Task: estimate the HISS result for Ba2Ag4InSi3 in P-4m2.
Answer: volume 23.1 Å^3/atom

Q: What does GW (G0W0@r2SCAN) give for HgCd₃Te₄ in Fmm2 (+1.5% uniaxial strain along [110])?
A: The computed minimum vertical band gap is 1.091 eV.
In the lab, Cd0.75Hg0.25Te (alloy, F-43m) shows an optical gap of 1.03 eV (film, electrodeposited, annealed at 300 C, optical absorption).

Q: What does HSE12 give for PdSiSe in Pca21 (on the lattice of PdSiS)?
A: The computed band-gap energy is 0.88 eV.

Task: estimate the PBEsol+D3 result for Sb₂Ga₂SSe₅ in P-3m1 (remark: doubtful: it includes the strain energy of another functional's geometry).
Answer: E_form -0.37 eV per atom

Q: What does MACE-MPA-0 (machine-learned potential) give for CuBa₂O₂ClBr in I4mm?
A: The lowest optical-branch frequency at the BZ center (negative for an imaginary mode) is 60.62 1/cm.

Task: estimate the HSE06 result for Sn5SSe3Te in I4mm (-2% uniaxial strain along [001]).
Answer: volume 27.6 Å^3/atom

Q: What does r2SCAN give for CuGa4AlTe8 in P-42m (-3% uniaxial strain along [001])?
A: The strong-absorption onset (α = 10 μm⁻¹) is 1.651 eV, the optical reflectivity at a wavelength of 589 nm is 32.04 %, the n at 589 nm is 3.462, the k (589 nm) is 0.684, the n at 193 nm is 1.483 and the k (193 nm) is 2.322.

Q: What does PBEsol give for NiCo3Ge3Si in R3 (-1.6% biaxial strain in the (10-10) plane)?
A: The D(E) averaged from about 0.2 eV below to about 0.2 eV above EF is 0.419 states/eV per atom, the E(ε) − E(0) is 6.528 meV/atom and the average in-plane stress (tensile positive) is -5.743 GPa.

Task: estimate the GW (G0W0@r2SCAN) result for GaCd₂CuTe₄ in Pmn2₁ (remark: doubtful).
Answer: k (589 nm) 0.306

Q: What does HSE12s+SOC give for Zr₃HfSb₂P₂ in P3m1?
A: The computed band-gap energy is 0.00 eV.

Task: estimate the DD-RSH-CAM result for GeH₃BrClF in Pnma.
Answer: computed band-gap energy 6.43 eV

Task: estimate the SevenNet-0 (machine-learned potential) result for CdBaCs₂As₂ in C2.
Answer: S-wave velocity of the polycrystalline material 1.226 km/s and Debye temperature from elastic wave velocities 118.5 K